[r²SCAN+U] Li2HgMnCl6 (space group R3, rhombohedral): electron effective mass mn* (density of states) = 0.69 m0, NC (300 K) = 1.4e+19 cm^-3, ΔE to next CB (same spin) = 0.43 eV, effective mass of a hole (m*h) = 2.5 m0, mh* (DOS) = 3.5 m0, valence band effective density of states Nv at 300 K = 1.6e+20 cm^-3
[r2SCAN] K2NiS2 (space group Immm): electron effective mass mn* (density of states) = 4.1 m0, NC (300 K) = 2.1e+20 cm^-3, spacing of the two lowest CBs = 2.47 eV, effective mass of a hole (m*h) = 2.7 m0, mh* (DOS) = 7.9 m0, valence band effective density of states Nv at 300 K = 5.6e+20 cm^-3
[r2SCAN] ZnSiP (space group C2/m, monoclinic): electron effective mass mn* (density of states) = 0.63 m0, NC (300 K) = 1.3e+19 cm^-3, spacing of the two lowest CBs = 0.23 eV, effective mass of a hole (m*h) = 0.37 m0, mh* (DOS) = 0.57 m0, valence band effective density of states Nv at 300 K = 1.1e+19 cm^-3
[r²SCAN+rVV10] Lu2GeBr2 (space group R-3m, rhombohedral): electron effective mass mn* (density of states) = 2.6 m0, NC (300 K) = 1.1e+20 cm^-3, spacing of the two lowest CBs = 2.39 eV, effective mass of a hole (m*h) = 0.92 m0, mh* (DOS) = 2.2 m0, valence band effective density of states Nv at 300 K = 8.2e+19 cm^-3